Relaxed structures from a DFT study of the aqueous cleavage of the Ge-H bond of Ge(GeH3)3-H (a cluster model of germanium) by F⁻ with NH4⁺; 3 further explicit waters, its parts already together

They can include metastable forms and fragments. Learned potentials proposed many of the starting structures.

The reactants' complex (1 F, 4 Ge, 20 H, 1 N and 3 O atoms, singlet), relaxed in B3LYP-D4 in a continuum of water:
29
pbc="F F F"
Ge 0.325 -3.163 -0.205
Ge -0.12 -1.496 -1.931
Ge -1.799 0.129 -1.239
Ge 1.926 -0.35 -2.6
H -0.675 -2.247 -3.167
F 0.383 2.709 1.722
N 1.216 0.238 1.496
O 0.938 3.216 -0.795
O -1.928 1.8 2.485
O -1.269 -0.869 2.34
H 1.352 -2.652 0.825
H 0.893 -4.452 -0.839
H -0.971 -3.532 0.549
H -2.426 0.808 -2.476
H -1.173 1.222 -0.358
H -2.932 -0.548 -0.437
H 2.636 0.239 -1.362
H 1.621 0.814 -3.567
H 2.911 -1.314 -3.296
H 2 -0.004 2.109
H -1.068 2.202 2.17
H 1.481 0.038 0.526
H 0.38 -0.328 1.754
H 0.6 2.443 -1.271
H 0.703 3.039 0.155
H -2.58 2.041 1.811
H 0.96 1.267 1.599
H -1.761 -1.303 1.626
H -1.622 0.056 2.377

The products' complex (1 F, 4 Ge, 20 H, 1 N and 3 O atoms, singlet), relaxed in B3LYP-D4 in a continuum of water:
29
pbc="F F F"
Ge -0.653 2.521 -2.852
Ge -0.577 0.665 -1.258
Ge -0.759 1.381 1.077
Ge -1.808 -1.327 -1.961
H -3.276 -1.4 1.518
F 1.194 0.105 -1.422
N -0.126 -2.706 1.777
O 2.104 -1.513 0.707
O 3.016 2.006 -0.327
O 2.891 0.654 2.143
H 0.368 3.6 -2.445
H -2.069 3.127 -2.841
H -0.325 2.014 -4.27
H -0.44 0.234 2.049
H 0.207 2.554 1.324
H -2.206 1.86 1.302
H -1.492 -2.522 -1.044
H -3.315 -1.018 -1.906
H -1.409 -1.673 -3.409
H -0.048 -3.718 1.906
H -0.929 -2.548 1.164
H 2.579 -0.175 1.692
H -0.371 -2.311 2.688
H 1.285 -1.953 1.095
H 1.788 -1.041 -0.085
H 3.015 1.616 0.576
H 2.42 1.416 -0.822
H 2.11 0.988 2.61
H -3.174 -0.838 1.016

The products' complex (1 F, 4 Ge, 20 H, 1 N and 3 O atoms, singlet), relaxed in B3LYP-D4 in a continuum of water:
29
pbc="F F F"
Ge -0.649 2.53 -2.864
Ge -0.585 0.68 -1.263
Ge -0.765 1.392 1.073
Ge -1.816 -1.315 -1.961
H -2.836 -1.14 1.137
F 1.184 0.113 -1.422
N -0.121 -2.72 1.798
O 2.09 -1.515 0.701
O 3.026 1.99 -0.326
O 2.884 0.643 2.146
H 0.369 3.61 -2.452
H -2.064 3.137 -2.871
H -0.307 2.015 -4.276
H -0.474 0.233 2.039
H 0.224 2.544 1.332
H -2.203 1.899 1.295
H -1.527 -2.494 -1.016
H -3.322 -0.997 -1.947
H -1.385 -1.689 -3.393
H -0.03 -3.73 1.929
H -0.936 -2.572 1.198
H 2.569 -0.183 1.689
H -0.356 -2.324 2.711
H 1.277 -1.959 1.094
H 1.768 -1.042 -0.089
H 3.023 1.601 0.577
H 2.42 1.407 -0.819
H 2.102 0.982 2.606
H -3.558 -1.096 1.372
